Simulation summary

| Formula | Symmetry | Case | Functional | Remark | Result |
|---|---|---|---|---|---|
| a Ge dangling bond (backed by two Ge and one Si) with added H near the interface of SiO2 on relaxed Si0.25Ge0.75(001) | - | 0.5 Å into the Si0.25Ge0.75 from interface 2 | r2SCAN meta-GGA | one site in one model; a lower structure may be missing; the same calculation in HSE06 missed its lab check | energy released on binding a free H atom, with the defect in charge state 0 both before and after 3.20 eV; binding energy with respect to free atomic hydrogen (positive if favorable) for a Fermi level at the Si₀.₂₅Ge₀.₇₅ valence band edge 3.20 eV; H binding energy Eb (free-atom reference, positive if bound, EF at Si₀.₂₅Ge₀.₇₅ midgap) 3.10 eV; energy cost of removing the bound H as a free atom with EF at the conduction band edge of Si₀.₂₅Ge₀.₇₅ 2.86 eV |
| hydrogen interstitial (H_i) in a-In-Ga-Zn-O with In:Ga:Zn = 3:1:2 | - | charge -1, as a hydroxyl whose O is bonded to Ga at 1.94 Å, Zn at 2.25 Å, In at 2.27 Å, with the next O 2.76 Å from H | r2SCAN meta-GGA | a learned potential made the glass; this method's wavenumbers just missed their lab check | harmonic O–H stretch wavenumber 3625 1/cm; bond length d(O-H) 0.974 Å; Bader charge of H 0.60 e |
| amorphous InGaZnO4 of low density (5.24 g/cm³) | - | O atom (neighbours Zn at 1.93 Å (which has 4 O), In at 2.01 Å (3 O), In at 2.12 Å (5 O); 2.68 Å from the defect) at an O vacancy (charge +1; the missing O was bonded to 3 In and 1 Zn; nearest metals In at 1.6 Å, In at 2.0 Å, In at 2.8 Å, Zn at 2.8 Å and Zn at 3.3 Å) | LAK on r²SCAN geometries | not checked against measurements; a learned potential made the glass; this form is never the stable one in HSE06 | ¹⁷O a_iso -45.0 MHz; ¹⁷O hyperfine principal value (smallest in magnitude) -28.1 MHz; ¹⁷O hyperfine coupling Ayy (intermediate-magnitude principal value) -28.7 MHz; ¹⁷O hyperfine principal value (largest in magnitude) -78.1 MHz |
| 3-layer stack of GaS in AbbA BccB AbbA stacking | - | sites lettered from the bottom, anions in capitals | optB86b-vdW | not checked against measurements | average electrostatic potential at the atoms of layer 2 relative to those of layer 1 (layers numbered from the bottom) -9.0 mV; average electrostatic potential at the atoms of layer 3 relative to those of layer 2 (layers numbered from the bottom) 9.0 mV |
| W | Im-3m, cubic | (3 2 -1) facet, unreconstructed, vicinal to (110) | RPBE on rescaled PBEsol geometries | not checked against measurements | work function 4.28 eV |
| 4H-SiC | P63mc | P on Si's site next to interstitial N, 4H polytype, charge 0, Cs symmetry, local vibrational mode: the highest of 3, an asymmetric C-N-P stretch | RPBE at r²SCAN's lattice | - | harmonic vibrational frequency 1350 1/cm |
| Ru | P6₃/mmc, hexagonal | F interstitial at a basal ⟨a⟩ edge dislocation, Burgers vector 1/3⟨11-20⟩, line along ⟨1-100⟩, glide plane (0001), one defect per 9.3 Å of line | DFT (PBEsol) | - | shortest interatomic distance to F in the bulk crystal 1.92 Å; Löwdin charge of F in the bulk -0.33 e |
| Lu in place of Al at the 180° domain wall on (10-10) in wurtzite AlN | - | the zigzag inversion boundary IDB*, charge 0, one defect per 93 Å² of wall, wall moving held flat | LDA on r²SCAN+rVV10 geometries | not checked against measurements | migration barrier for the domain-wall step through the defect, easier direction 3.039 eV; energy barrier for the domain wall to step through the defect in the harder direction 3.141 eV; ΔE_barrier for the DW to pass the defect, overall, easier direction 3.100 eV; ΔE_barrier for the DW to pass the defect, overall, harder direction 3.141 eV; Eb of the pristine domain wall (same wall area) 2.976 eV |
| MoSi2 | I4/mmm | free-standing 1.13 nm thick (110) film, 5 atomic layers, with 5.6 O atoms/nm² adsorbed in an ordered layer on the top face | RPBE on rescaled r²SCAN geometries | not checked against measurements | energy of adsorption per oxygen atom from 1/2 O₂, negative when bound, neglecting zero-point vibrations -2.81 eV |
| H2O adsorbed on Al-terminated θ-CuAl2(001) | - | - | r²SCAN+rVV10//rev-vdW-DF2 | the same calculation in rev-vdW-DF2 missed its lab check on binding energies | free energy of adsorption with harmonic vibrational contributions at 200 °C and 10 Pa 0.42 eV; free energy of adsorption with harmonic vibrational contributions at 300 °C and 10 Pa 0.64 eV; free energy of adsorption with harmonic vibrational contributions at 400 °C and 10 Pa 0.86 eV |
| C | Fd-3m, cubic | Fe interstitial defect, charge -1, 1 unpaired electron, no free-carrier scattering, 1e20 defects/cm³ | r²SCAN + T-matrix and Boltzmann transport | this method missed its lab check on dopants that give free carriers; leaves out scattering by the defect's spin or reorientation; rough, as its spin state depends on the k-points | decrease in the lattice contribution to the thermal conductivity at 300 K 89 %; extra thermal resistivity at T = 300 K 3.4 m K/kW |
| isolated neutral Te–Xe diatomic system | - | lowest electronic state found, relative to the separate atoms | scalar-relativistic Hartree-Fock | not checked against measurements | energy relative to the separated atoms at R = 0.35 Å 10070.4 eV; energy relative to the separated atoms at R = 0.4 Å 7075.8 eV; energy relative to the separated atoms at R = 0.45 Å 5093.3 eV; energy relative to the separated atoms at R = 0.5 Å 3768.6 eV; energy relative to the separated atoms at R = 0.6 Å 2119.4 eV; energy relative to the separated atoms at R = 0.7 Å 1276.6 eV |
| an extra Ga atom in amorphous Ti37Al27C36 | - | relaxed from the largest voids, mean over sites | RPBE on r²SCAN geometries | the same calculation in r2SCAN missed its lab check; a learned potential made the glass; some hops don't start from their lowest state; single hops understate the barrier to diffusion | Em of the easiest single hop 0.89 eV; solution energy at the transition state of the lowest-barrier hop (bulk Ga reference) 1.35 eV |
| near-interface As dangling-bond trap with Al, Ga and In back bonds (one of each) for Al₂O₃ on As-terminated In₀.₅Ga₀.₅As(001) | - | 1.0 Å into the In0.5Ga0.5As from interface 2, the lower As-terminated (001) face of In0.5Ga0.5As against Al2O3, total charge 0, reaction: As-H + H′2 → As-H′ + HH′ | HSE06 hybrid DFT | one path at one site in one model; an end point may not be fully relaxed; the path dips below its end; not checked against measurements | reaction energy, ΔE 0.00 eV |
| p(2×2)-O/Ir(111) (0.25 ML, fcc hollow) | - | C atom (in C5H4N; bonded to N and C, and to O of the surface) of reacted pyridine (split into C5H4N (on Ir and O) and H (on Ir)), coverage 0.98 per nm² | PBEsol ΔSCF on r²SCAN+rVV10 geometries | not checked against measurements; other products may be lower | core-level C 1s binding-energy shift (relative to C bonded to H, N and C in gaseous pyridine, after adding the adsorbate-free surface's work function) 0.70 eV |
| CH₃CCCCH₃ on the Al-terminated (100) surface of RuAl | - | - | RPBE//rev-vdW-DF2 | the same calculation in rev-vdW-DF2 missed its lab check | E_f (vs. CH₄(g), H₂(g)) 6.58 eV |